| crystal | space group | system | method | remark | result |
|---|---|---|---|---|---|
| monoclinic BeAg₂SnTe₂S₂ | C2, monoclinic | - | PBEsol+D3(BJ) | doubtful: it includes the strain energy of another functional's geometry | BeAg₂SnS₄–BeAg₂SnTe₄ mixing energy (I4̄ endmembers as reference) 31.40 meV atom⁻¹ |
| orthorhombic intermetallic Mg₂Au₃Ag₃ | Immm, orthorhombic | mercury atom occupying a gold lattice site (Hg_Au) (14-fold site), 1 in 12 | r2SCAN | - | substitution energy 0.56 eV |
| double perovskite Ca₂FeSbO₆ | - | neutral antimony-on-iron antisite (Sb_Fe), 40-atom cell | r2SCAN | not the ground state | average outward relaxation of the first-neighbor shell around the defect -0.046 Å; displacement d_max of the most displaced host atom 0.139 Å |
| Sb2STe2 | Cm | Se substituting for S (3-fold site), 1 in 6 | rev-vdW-DF2 | - | a-axis lattice constant 7.255 Å; unit-cell edge length b 4.188 Å; c-axis lattice parameter 19.73 Å; avg. dopant–NN distance (3 neighbors) 2.874 Å; ΔV_atom/V_atom 0.711 % |
| tetragonal intermetallic CaPtGa₅ | P4/mmm, tetragonal | - | r2SCAN+SOC | - | electronic DOS in a window of about ±0.4 eV centered on the Fermi energy 0.280 states/eV per atom |
| hexagonal lanthanum platinum arsenide (LaPtAs) | P6₃/mmc, hexagonal | silver atom occupying a platinum lattice site (Ag_Pt), 1 in 8 | HISS | - | electronic DOS in a window of about ±0.4 eV centered on the Fermi energy 0.355 states/eV per atom |
| monoclinic Pb₃SSeTe | P2₁/m, monoclinic | arsenic atom occupying a selenium lattice site (As_Se), 1 in 4 | r2SCAN | - | a-axis lattice constant 8.669 Å; unit-cell edge length b 4.374 Å; c-axis lattice parameter 10.93 Å; avg. dopant–NN distance (4 neighbors) 2.876 Å; ΔV_atom/V_atom -1.333 % |
| monoclinic Hf₃S₄SeTe | Cm, monoclinic | freestanding sheet, 1 layer | r2SCAN+D3(BJ) | - | ΔHf -1.60 eV per atom |
| yttrium platinum arsenide (Y₂PtAs₂) | - | slab cut parallel to the (112̄0) plane, about 8 Å thick (on the ordered crystal's own axes), with Pd for the outermost Pt | r2SCAN | - | theoretical lowest direct bandgap 0.270 eV |
| Ti4Nb4Ir | I4/mmm | - | PBEsol | without LO-TO splitting | highest-frequency Γ mode without LO–TO splitting 268 1/cm |
| monoclinic Ba₂BiSbO₆(010) surface | - | 9.0 Å film | PBEsol | - | surface energy σ 0.97 J m-2 |
| rhombohedral cobalt gold antimonide (Co₃AuSb₁₂) | R3̄, rhombohedral | neutral antimony vacancy (V_Sb) (next to 2 Co), 32-atom cell | r2SCAN | - | electronic DOS in a window of about ±0.4 eV centered on the Fermi energy 0.340 states/eV per atom |
| rhombohedral hafnium titanium vanadium nitride (HfTiV₂N₄) | R3m, rhombohedral | - | MACE-MPA-0 (machine-learned potential) | - | bulk modulus 247 GPa |
| orthorhombic intermetallic BaIn(010) surface | Cmcm, orthorhombic | 12.4 Å film | r2SCAN | - | surface energy σ 0.37 J m-2 |
| monoclinic LaBrI₂ | P2₁/m, monoclinic | neutral lanthanum vacancy (V_La), 32-atom cell | r2SCAN | - | theoretical largest eigenvalue gap in the neighborhood of the Fermi level 2.250 eV; theoretical gap between the highest occupied and lowest unoccupied levels 0.000 eV |
| hexagonal titanium niobium molybdenum nitride (TiNbMo₂N₄) | P6̄m2, hexagonal | (112̄0) facet, 7.1 Å film | BEEF-vdW | - | work function 4.05 eV |